We ran r²SCAN+rVV10 on parallel-stacked CdI2-type ZnCl2-on-HfS2 bilayer, AbC AbC (stacking sequence read from the bottom up, capital letters denote anions, lattice-matched by strain) (remark: not checked against measurements) and found that its interlayer spacing between the facing atomic planes is 3.064 Å, its electrostatic potential step (vacuum above minus below) is 75.2 mV, its interlayer shear mode of rigid layers is 17.2 cm-1, its interlayer breathing mode of rigid layers is 34.3 cm-1 and its electron transfer from the lower layer to the upper is -1.92 ×10¹² cm⁻².